Calculated properties

Formula; System; Theory; Remark; Hf 4f7/2 BE shift from the substrate signal [eV]
bare monoclinic HfO2(001); "surface Hf atom (bonded to 4 O, and to C and F of the adsorbate; 0.8 Å below the adsorbate-free surface's top heavy atom) beside intact adsorbed hexafluorobutadiene, coverage 0.95 per nm²"; PBEsol ΔSCF on r2SCAN+rVV10 geometries; "its lab check passed, but had no case like this; the surface is metastable, as it has a lower form; at best metastable, as a reacted form is lower; a bond of the surface opens; less sure for a transition metal in a compound"; -0.08